Calculated properties

Compound; Space group; Theory; Remark; Result
LiAg3ZrSe4; P-43m; LDA+U; -; "elastic stiffness c44 12.79 GPa; isotropic Poisson ratio (VRH) 0.322; polycrystalline longitudinal sound velocity 3.329 km/s; isotropic aggregate VS 1.705 km/s; ΘD (elastic) 196.9 K"
KAlSi; P63/mmc; PET-OMat-S+D3(BJ) (machine-learned potential); -; "elastic stiffness c44 13.12 GPa; isotropic Poisson ratio (VRH) 0.205; polycrystalline longitudinal sound velocity 5.869 km/s; isotropic aggregate VS 3.575 km/s; ΘD (elastic) 389.7 K"
Ca2PtAu; Fm-3m; DFT (r2SCAN); -; "elastic stiffness c44 30.86 GPa; isotropic Poisson ratio (VRH) 0.313; polycrystalline longitudinal sound velocity 3.429 km/s; isotropic aggregate VS 1.790 km/s; ΘD (elastic) 212.2 K"
KMg4Bi3; R-3m; DFT (PBEsol); -; "elastic stiffness c44 15.79 GPa; isotropic Poisson ratio (VRH) 0.248; polycrystalline longitudinal sound velocity 3.049 km/s; isotropic aggregate VS 1.764 km/s; ΘD (elastic) 184.2 K"
Pd5Co; P4/mmm; PET-OMat-S (machine-learned potential); not the ground state; "elastic stiffness c44 76.62 GPa; maximum zone-centre phonon frequency ω_max of the modelled cell 229.5 cm^-1; isotropic Poisson ratio (VRH) 0.337; polycrystalline longitudinal sound velocity 4.556 km/s; isotropic aggregate VS 2.261 km/s; ΘD (elastic) 308.9 K"
SnSi5; I-4m2; PET-OMAD-S (machine-learned potential); -; "elastic stiffness c44 45.76 GPa; isotropic Poisson ratio (VRH) 0.287; HV (empirical estimate) 5.729 GPa; polycrystalline longitudinal sound velocity 6.257 km/s; isotropic aggregate VS 3.420 km/s; ΘD (elastic) 404.6 K"
PbTiF6; Fm-3m; vdW-DF-cx; -; "elastic stiffness c44 0.38 GPa; isotropic Poisson ratio (VRH) 0.387"
Zr6Ti4AgPd; I4/mmm; PET-MAD-S 1.6 (machine-learned potential); -; "elastic stiffness c44 53.25 GPa; isotropic Poisson ratio (VRH) 0.349; polycrystalline longitudinal sound velocity 4.441 km/s; isotropic aggregate VS 2.138 km/s; ΘD (elastic) 263.2 K"
SnGe8Si3; P3m1; GFN1-xTB (tight binding); -; "elastic stiffness c44 23.89 GPa; isotropic Poisson ratio (VRH) 0.323; HV (empirical estimate) 4.196 GPa; polycrystalline longitudinal sound velocity 4.882 km/s; isotropic aggregate VS 2.498 km/s; ΘD (elastic) 287.4 K"
Zn7S4Te3; R3m; Stillinger-Weber (force field); -; "elastic stiffness c44 25.34 GPa; isotropic Poisson ratio (VRH) 0.347; polycrystalline longitudinal sound velocity 5.543 km/s; isotropic aggregate VS 2.685 km/s; ΘD (elastic) 313.6 K"
ordered Ga0.8Al0.2P; I-4m2; GFN1-xTB (tight binding); -; "elastic stiffness c44 49.64 GPa; isotropic Poisson ratio (VRH) 0.263; HV (empirical estimate) 5.845 GPa; polycrystalline longitudinal sound velocity 5.923 km/s; isotropic aggregate VS 3.357 km/s; ΘD (elastic) 395.0 K"
BeAg2I4; I-42m; PET-OMAD-S (machine-learned potential); -; "elastic stiffness c44 9.98 GPa; isotropic Poisson ratio (VRH) 0.327; polycrystalline longitudinal sound velocity 2.153 km/s; isotropic aggregate VS 1.091 km/s; ΘD (elastic) 112.9 K"